* brunogeierite (Fe₂GeO₄), u: Fe 4: r²SCAN+U with 4 eV on Fe overpotential of oxygen evolution 1.27 V, free energy of the step from OH to O 2.50 eV, free energy of adsorbed OH 0.61 eV
* MnP₄O₁₁ in P2₁/c, face: (0 1 0): r²SCAN+U overpotential of oxygen evolution 1.01 V, free energy of the step from OH to O 2.24 eV, free energy of adsorbed OH 1.50 eV
* Ca₂CrO₄ in Pna2₁, u: Cr 0: r²SCAN+U with 0 eV on Cr overpotential of oxygen evolution 1.16 V, free energy of the step from OH to O 1.30 eV, free energy of adsorbed OH -0.45 eV
* FeSb2O4 in P42/mbc, u: Fe 4: r²SCAN+U with 4 eV on Fe overpotential of oxygen evolution 0.92 V, free energy of the step from OH to O 1.21 eV, free energy of adsorbed OH 0.74 eV
* hollandite-type MnO₂, face: (1 0 0), u: Mn 0: r²SCAN+U with 0 eV on Mn overpotential of oxygen evolution 0.87 V, free energy of the step from OH to O 2.10 eV, free energy of adsorbed OH 0.98 eV
* Magnéli phase V₄O₇, u: V 3: r²SCAN+U with 3 eV on V overpotential of oxygen evolution 1.28 V, free energy of the step from OH to O 0.67 eV, free energy of adsorbed OH 0.77 eV
* Sr₂V₃O₉ in Cc, u: V 3: r²SCAN+U with 3 eV on V overpotential of oxygen evolution 1.12 V, free energy of the step from OH to O 1.26 eV, free energy of adsorbed OH 0.56 eV
* Li₅Fe₇O₁₂ in C2, face: (1 0 1), u: Fe 4: r²SCAN+U with 4 eV on Fe overpotential of oxygen evolution 1.04 V, free energy of the step from OH to O 2.27 eV, free energy of adsorbed OH 0.68 eV
* ScVO₃ in Ibca: r²SCAN+U overpotential of oxygen evolution 1.39 V, free energy of the step from OH to O 0.29 eV, free energy of adsorbed OH 0.50 eV, distance from 1.6 eV of the free energy of the step from OH to O 1.31 eV
* La₄Co₃O₉ in Pnma, u: Co 4.3: r²SCAN+U with 4.3 eV on Co overpotential of oxygen evolution 0.70 V, free energy of the step from OH to O 1.93 eV, free energy of adsorbed OH 0.42 eV
* Fe₂Ge₃O₈ in C2/m, face: (1 0 0), u: Fe 0.5: r²SCAN+U with 0.5 eV on Fe overpotential of oxygen evolution 0.75 V, free energy of the step from OH to O 1.98 eV, free energy of adsorbed OH -0.20 eV
* Sr₂NiMoO₆ in I4/m, face: (0 0 1): r²SCAN+U overpotential of oxygen evolution 0.95 V, free energy of the step from OH to O 1.98 eV, free energy of adsorbed OH 2.18 eV